Simulation summary

When the (110) face of SnVO4 (space group I41md, no. 109) (13.9 Å slab) is calculated with r2SCAN, the specific surface energy is 1.1 J m-2.

We ran MACE-MPA-0 (machine-learned potential) on the (100) face of ZnPt2TiLa (space group I-4m2, no. 119) (4.0 Å slab) and found that its specific surface energy is 1.2 J m-2.

When the (100) face of Zn5Au2Co (space group I4/mmm, no. 139) (3.9 Å slab) is calculated with r2SCAN+rVV10 (remark: doubtful: it includes the strain energy of another functional's geometry), the specific surface energy is 1.3 J m-2.

When the (110) face of Ag4Si (space group P-421c, no. 114) (7.7 Å slab) is calculated with LDA (remark: doubtful: it includes the strain energy of another functional's geometry), the specific surface energy is 1.2 J m-2.

We ran LDA on the (110) face of uranium antimonide (USb) (space group Pm-3m, no. 221) (13.0 Å slab) (remark: doubtful: it includes the strain energy of another functional's geometry) and found that its specific surface energy is 1.1 J m-2.

We ran r2SCAN on the (101) face of Ru3WSi2 (space group P4/mmm, no. 123) (11.0 Å slab) and found that its specific surface energy is 2.8 J m-2.

We ran r2SCAN+SOC on the (010) face of HgCd4SeTe4 (space group Imm2, no. 44) (11.4 Å slab) (remark: doubtful: it includes the strain energy of another functional's geometry) and found that its specific surface energy is 0.3 J m-2.

We ran r2SCAN+D3(BJ)-ATM on the (010) face of SnCuNb (space group Pnma, no. 62) (7.8 Å slab) and found that its specific surface energy is 2.0 J m-2.

When the (0001) face of palladium (Pd) (space group R-3m, no. 166) (13.6 Å slab) is calculated with r2SCAN, the specific surface energy is 1.5 J m-2. Measurements on Pd (fcc, Fm-3m) find a mean surface energy of 2.1 J/m².

When the (110) face of PtZr2Mg (space group P4mm, no. 99) (11.7 Å slab) is calculated with PBEsol, the specific surface energy is 1.6 J m-2.

We ran r2SCAN+SOC on the (10-10) surface of Sr6PtBi2 (space group P-62m) (7.6 Å film) (remark: doubtful: it includes the strain energy of another functional's geometry) and found that its specific surface energy is 0.5 J m-2.

We ran PBEsol+D3(BJ) on the (11-20) face of GaIn3PAs3 (space group P3m1, no. 156) (10.5 Å slab) (remark: doubtful: it includes the strain energy of another functional's geometry) and found that its specific surface energy is 0.8 J m-2.